Cl-terminated Ge(001)-(2×1) except at the reaction site, reaction BCl3(g) → BCl2* + Cl* (dissociative adsorption) at the two atoms of one dimer (bare Ge and bare Ge), surface supercell of 2.56 nm² by rev-vdW-DF2//r2SCAN+rVV10 (remark: not checked against measurements) -> adsorption energy before reaction (negative if bound) -0.49 eV, reaction energy (from the separated reactants to the product) -0.81 eV
clean β-Ga₂O₃(010) surface, etch step COF2(g) → COF (on 1 Ga and 1 O) + F (on 2 Ga), with the surface's Ga-O parted (COF2 breaking its C-F bond), in-plane cell area of 1.37 nm² by HSE06-D3(BJ)//r2SCAN+rVV10 (remark: not checked against measurements; the surface is metastable, as it has a lower form) -> adsorption energy before reaction (negative if bound) -0.69 eV, reaction energy (from the separated reactants to the product) -3.50 eV
α-AlF3(01-12) with one added AlF3 unit, ligand transfer F* + GeCl4 → Cl* + GeFCl3, which hands Cl to the added Al atom (originally bonded to 5 F), 1.92 nm² cell by HSE06-D3(BJ)//r2SCAN+rVV10 (remark: not checked against measurements) -> adsorption energy before reaction (negative if bound) -0.66 eV, reaction energy (from the separated reactants to the adsorbed products, before desorption) 0.25 eV, reaction energy (from the separated reactants to the separated products, in the surface's lowest form found) 0.40 eV
fluorine-passivated α-Al₂O₃(0001) with 10.2 fluorine atoms per nm², ligand transfer F* + SiBr4 → Br* + SiFBr3, which hands Br to a top Al atom (originally bonded to 2 O and 2 F), cell area 1.37 nm² by r2SCAN+rVV10 (remark: not checked against measurements; the starting site has a lower form) -> adsorption energy before reaction (negative if bound) -0.41 eV, reaction energy (from the separated reactants to the separated products) -0.35 eV, reaction energy (from the separated reactants to the adsorbed products, before desorption) -0.90 eV, desorption energy of the gaseous product 0.55 eV
amorphous SiO₂ with a surface Si-CH₃ density of 4.1 nm⁻², etch step (*O)2Si(CH3)2 + H2O(g) → (*O)2Si(CH3)(OH) + CH4(g) (H2O replacing CH3), 1.45 nm² slab cell, reaction at the Si with starting bonds of 1.64 and 1.65 Å to O and 1.84 and 1.85 Å to C, of which the 1.85 Å one is cleaved by r2SCAN+rVV10 (remark: not checked against measurements; one patch of a glass that a learned potential made; one site of one small amorphous model) -> adsorption energy before reaction (negative if bound) -0.44 eV
H:Si(100)-2×1 with both atoms of every dimer singly terminated, reaction Si-H* + PCl3 → Si-PCl2* + HCl (ligand exchange on a hydrogen-ended surface), simulation cell of area 1.18 nm² by HSE06-D3(BJ)//r2SCAN+rVV10 with a ωB97M-V cluster correction (remark: not checked against measurements) -> adsorption energy before reaction (negative if bound) -0.40 eV, reaction energy (from the separated reactants to the separated products) -0.25 eV, reaction energy (from the separated reactants to the adsorbed products, before desorption) -0.44 eV, desorption energy of the gaseous product 0.18 eV
clean InP(110), reaction In(CH3)3(g) → In(CH3)2* + CH3* (dissociative adsorption; In(CH3)2 goes to the P atom and CH3 to the In atom) at two bonded surface atoms (bare In and bare P), 1.47 nm² cell by rev-vdW-DF2//r2SCAN+rVV10 (remark: not checked against measurements) -> adsorption energy before reaction (negative if bound) -1.16 eV
OH-covered a-HfO₂ with 6.7 OH sites per nm², reaction O-H* + InMe3 → O-InMe2* + CH4 (first ligand exchange), simulation cell of area 1.19 nm² by rev-vdW-DF2//r2SCAN+rVV10 (remark: not checked against measurements; one patch of a glass that a learned potential made) -> adsorption energy before reaction (negative if bound) -0.92 eV, reaction energy (from the separated reactants to the separated products) -1.89 eV, reaction energy (from the separated reactants to the separated products, at the best site found) -1.97 eV, reaction energy (from the separated reactants to the adsorbed products, before desorption) -2.06 eV, desorption energy of the gaseous product 0.17 eV